When W replacing Si in 3C-SiC (F-43m) (3C polytype, charge 0, spin 1, about Td symmetry, nucleus: C with 3 Si at 1.87 Å and 1 W at 2.03 Å, 2.03 Å from the atom with the most spin, mean of 4 alike) is calculated with DD-PBE0 on HSE06 geometries, the isotropic ¹³C hyperfine coupling a is -13.0 MHz, the axial ¹³C hyperfine coupling b (A∥ = a + 2b) is -0.14 MHz and the net spin on the atom (in its Voronoi cell) is 0.052 electrons.

We ran PBEsol on HSE06 geometries on Se on C's site in C (Fd-3m) (charge +1, spin 1/2, about Cs symmetry, nucleus: C with 3 C at 1.49 to 1.54 Å and 1 Se at 1.80 Å, 1.8 Å from the atom with the most spin, mean of 2 alike) and found that its isotropic ¹³C hyperfine coupling a is 73.1 MHz, its axial ¹³C hyperfine coupling b (A∥ = a + 2b) is 14.5 MHz and its net spin on the atom (in its Voronoi cell) is 0.124 electrons.